At the PBEsol level, tetragonal Co14AuNi12 (space group I4/mmm, No. 139) shows an electronic density of states near the Fermi level (within about 0.4 eV) of 1.078 states/eV per atom, a degree of spin polarisation around E_F of -61.32 % and a maximum local spin moment of 1.703 μ_B.
According to HSE06, monoclinic CsAgTeS3 (space group P2_1/c, No. 14) has a theoretical min. direct gap of 2.603 eV.
According to r²SCAN, a neutral Ru vacancy defect (VRu) (next to 1 Ni, 5 Ru and 7 Ta) in orthorhombic Ta5Ru6Ni (space group Immm, No. 71) (24 atoms per supercell) has an electronic density of states near the Fermi level (within about 0.4 eV) of 0.552 states/eV per atom.
According to HSE06, Au7AgIn6Sn2 (space group Pmm2) has an electronic density of states near the Fermi level (within about 0.4 eV) of 0.289 states/eV per atom.
At the r²SCAN level, pseudobrookite-type Sc2TiO5(001) (5.0 Å slab) shows a theoretical min. direct gap of 3.650 eV.
According to PET-MAD-S 1.6 (machine-learned potential), trigonal RbK2I3(10-10) (space group P-3m1, No. 164) (13.1 Å slab) has an E_surf of 0.31 J/m2.
According to LDA, a sheet of Ga2TeSe (space group P3m1) (2 layers) (remark: doubtful) has an E_vac − E_VBM of 4.78 eV.
At the r²SCAN level, tetragonal LaY4Ag (space group P4/mmm, No. 123) shows a length of lattice vector a of 3.635 Å and a c of 14.05 Å.
According to PBEsol, orthorhombic BeZn2S3(010) (space group Imm2, No. 44) (16.5 Å slab) has an E_surf of 0.57 J/m2.
At the r2SCAN+SOC level, the (10-10) surface of YCuZn (space group P-62m) (6.1 Å film) shows a workfunction of 3.02 eV.
At the PBEsol level, a slab cut parallel to the (100) plane of TiAu (about 14 Å thick, with copper in place of the outermost gold) shows a magnetization M of 0.39 Bohr magnetons per atom.
According to r²SCAN, the (110) surface of La2Ti2O7 (space group C2/m) (5.8 Å film) has an E_vac − E_CBM of 2.12 eV.
At the r2SCAN+rVV10 level, a neutral Al vacancy defect (VAl) (site 5 of 6) in rhombohedral Al6BP7 (space group R3m, No. 160) (56 atoms per supercell) (remark: doubtful: the moment doesn't fit the electron count, so bands are partly filled on this k-mesh) shows a total spin moment per cell of 1.221 μ_B and a maximum local spin moment of 0.385 μ_B.
According to r2SCAN+rVV10, rhombohedral V7Co6(10-11) (space group R-3m, No. 166) (11.9 Å slab) has an E_surf of 3.61 J/m2.
At the HISS level, TiNbMo5 (space group Fmm2) shows an electronic density of states near the Fermi level (within about 0.2 eV) of 0.598 states/eV per atom.
According to PBEsol, orthorhombic Sr2SiO4(001) (space group Fddd, No. 70) (16.1 Å slab) has an E_surf of 0.74 J/m2.